Calculated properties

Task: estimate the r2SCAN+rVV10 result for NiSb2 [Pa-3].
Answer: magnetic moment 0.00 μB per atom

Q: What does r2SCAN+U give for CePO4 [P6222] (remark: the magnetic order is undecided)?
A: The magnetic moment is 0.06 μB per atom.

Q: What does PBE give for AgCl [P6_3/mmc]?
A: The magnetic moment is 0.00 μB per atom.

Task: estimate the HSE06 result for BeAl2O4 [P-3m1].
Answer: magnetic moment 0.00 μB per atom